Simulation summary

Crystal & Symmetry & Functional & Real part of the relative permittivity at 633 nm & ε2 at 633 nm \\
\hline
CuZn2Ga8 intermetallic & P4/mmm & r2SCAN & -48 & 28 \\
L12 UTl3 & - & r2SCAN & -16 & 20 \\
Ni6Zn5Ge & Immm & r2SCAN & -7.9 & 14 \\
GeSbS & C2/m & r2SCAN+rVV10 & 8.4 & 5.1 \\
TiCoSi (titanium cobalt silicide) & P-62m & r2SCAN & 14 & 30 \\
Ni4CuZn5 intermetallic & P4/mmm & r2SCAN & -9.5 & 13 \\
SrPtCuAs2 & P4/nmm & r2SCAN & -3.1 & 7.2 \\
La3Zn4Si2 & C2/m & r2SCAN & 1.9 & 18 \\
Pd8GeSb2 & Immm & r2SCAN & -6.7 & 19 \\
Na4Pt3 intermetallic & P6/mmm & r2SCAN & -5.2 & 7.2 \\
Cu2Ge (copper germanide) & I4/mmm & r2SCAN & -10 & 15 \\
Sr2FeGa3 & P63/mmc & r2SCAN & -7.0 & 15 \\
La2Ni3CuP4 (lanthanum nickel copper phosphide) & P-4m2 & r2SCAN & 4.7 & 15 \\
Ba2Cu2As3 (barium copper arsenide) & Cmcm & r2SCAN+rVV10 & 9.1 & 9.0 \\
CaMg6Zr & P-6m2 & r2SCAN & -4.0 & 14 \\
SrZn2GeSi & I4mm & r2SCAN & 10 & 24 \\
Y2IrSn & P21/m & r2SCAN & -1.7 & 16 \\
La2Au intermetallic & C2/m & r2SCAN & -14 & 20 \\
ordered Sc2PSe0.5S0.5 & I-4m2 & r2SCAN & 4.5 & 4.1 \\
TaNi4Au intermetallic & F-43m & r2SCAN & -8.9 & 22 \\
ordered HfTa0.5Nb0.5C2 & P2/m & r2SCAN & 1.4 & 5.7 \\
ordered YMg0.5Zn1.5Pt2 & P-4m2 & r2SCAN & -6.3 & 18 \\
Y2Mg6Zr intermetallic & P6/mmm & r2SCAN & -8.5 & 16 \\
Ca2Zn intermetallic & I4/mmm & r2SCAN & -11 & 5.8 \\
Ca2Rh3P3 (calcium rhodium phosphide) & Immm & r2SCAN & -1.5 & 17 \\
TiTa3 intermetallic & P4/mmm & r2SCAN & -5.6 & 7.4 \\
CaScMg2 intermetallic & P4/mmm & r2SCAN & -2.5 & 12 \\
HfTe & I41md & r2SCAN & 7.6 & 17 \\
CaRh2GaGe (calcium rhodium gallium germanide) & P4/nmm & r2SCAN & -6.0 & 16 \\
Y4HfP5 (yttrium hafnium phosphide) & I4/mmm & r2SCAN & 9.0 & 9.9 \\
Zn2Ga5Al2 & Ima2 & r2SCAN & -39 & 35 \\
BaPdAl2 intermetallic & Cmcm & r2SCAN & -2.5 & 9.0 \\